DFT results

Ca2NpTaN5 [Cmc21] by DFT-r2SCAN → computed VBM–CBM gap 1.56 eV
PdTe2 [Pnma] by DFT-HSE06 → computed VBM–CBM gap 0.00 eV; vs experiment: PdTe2 (C6, P-3m1): band gap = 0 eV (a metal, no gap)
SrLa$_4$Te$_5$ [C2/m] by DFT-HSE06 → computed VBM–CBM gap 0.00 eV
Sr$_3$Rh$_7$B$_2$ [R-3m] by DFT-r2SCAN → computed VBM–CBM gap 0.00 eV
CaMgSn [P-62m] by DFT-HSE06 → computed VBM–CBM gap 0.14 eV
corundum-type In$_2$S$_3$ by GW (G0W0@r2SCAN) → computed VBM–CBM gap 1.45 eV; vs experiment: In2S3 (β, I41/amd): band gap = 2.0 eV
BaPdN [P4$_2$/mmc] by DFT-HSE06 → computed VBM–CBM gap 0.00 eV
BaSeS$_3$ [Pnma] by DFT-HSE06 → computed VBM–CBM gap 2.30 eV
Rb$_2$CrNpSe$_4$ [P2/m] by DFT-HSE06 → computed VBM–CBM gap 0.38 eV
Y3InGe [Fmm2] by DFT-r2SCAN → computed VBM–CBM gap 0.00 eV
Ba2GeSe2S2 [P21/m] by DFT-HSE06 → computed VBM–CBM gap 2.87 eV
La$_2$Pt$_4$GaSb$_3$ [P-4m2] by DFT-HSE06 → computed VBM–CBM gap 0.00 eV
InTiSn$_2$Cl$_8$ [P-1] by DFT-HSE06 → computed VBM–CBM gap 2.59 eV
zinc-blende CdS [F-43m] by GW (G0W0@r2SCAN) → computed VBM–CBM gap 2.37 eV; vs experiment: band gap = 2.4 eV (zincblende, 300 K, direct)
Na$_2$BO$_2$(OH) [Pnma] by GW (G0W0@r2SCAN) → computed VBM–CBM gap 7.63 eV
wurtzite AlP by DFT-HSE06 → computed VBM–CBM gap 2.67 eV; vs experiment: AlP (F-43m): band gap = 2.52 eV (0 K, indirect)
TmHfF$_7$ [P2$_1$] by DFT-r2SCAN (remark: 4f levels left out) → computed VBM–CBM gap 7.60 eV
Ag2MnGeSe4 [Pmn21] by DFT-HSE06 → computed VBM–CBM gap 1.36 eV
Fr$_3$Sb [P6$_3$/mmc] by DFT-HSE06 → computed VBM–CBM gap 0.07 eV
LiMnO$_4$ [Cmcm] by DFT-HSE06 → computed VBM–CBM gap 2.64 eV
LiUTa$_2$N$_4$ [P2/m] by DFT-HSE06 → computed VBM–CBM gap 0.00 eV
C$_{18}$H$_{16}$O$_4$S$_2$ [P-1] by DFT-HSE06 → computed VBM–CBM gap 1.63 eV
AgRhF$_6$ [Fm-3m] by DFT-HSE06 → computed VBM–CBM gap 0.77 eV
ordered In$_{0.5}$Ga$_{0.5}$AlO$_3$ [C2/c] by GW (G0W0@r2SCAN) → computed VBM–CBM gap 4.54 eV
RbYTe4 [P4/nbm] by r2SCAN+rVV10 → computed VBM–CBM gap 0.35 eV
nickel(III) phosphate [Pna2<sub>1</sub>] by r2SCAN+U → computed VBM–CBM gap 1.66 eV
YB12H12 [C2/c] by DFT-HSE06 → computed VBM–CBM gap 1.60 eV
LiSc$_3$Br$_8$ [R-3m] by r2SCAN+rVV10 → computed VBM–CBM gap 0.00 eV
Ca$_6$Pd$_5$Ag [Cmmm] by DFT-r2SCAN → computed VBM–CBM gap 0.00 eV
VAt$_2$Cl [Cmcm] by DFT-HSE06 → computed VBM–CBM gap 0.78 eV
C$_{13}$H$_{12}$ClNO [P-1] by DFT-HSE06 → computed VBM–CBM gap 4.39 eV
ThCr2Si2-type SrCo2Si2 [I4/mmm] by DFT-HSE06 → computed VBM–CBM gap 0.00 eV